According to DFT-r2SCAN, dinickel orthosilicate spinel (-1.6% biaxial strain in the (110) plane) has a magnetic moment of 0.57 μB per atom.

At the TPSS level, Co2AlSi (Fm-3m) (+0.8% biaxial strain in the (110) plane) shows a magnetic moment of 0.29 μB per atom.